Simulation summary

Crystal & Method & Remark & Log10 of the desorption rate constant in s⁻¹ (200 °C) & Log10 of the desorption rate constant in s⁻¹ (300 °C) & Log10 of the desorption rate constant in s⁻¹ (400 °C) \\
\hline
MoO2Br2 adsorbed on Mo(321) & detailed balance with unit sticking on RPBE//rev-vdW-DF2 & the same calculation in rev-vdW-DF2 missed its lab check on binding energies; some starts fell apart, so it may be short-lived & -28.1 & -20.1 & -14.5 \\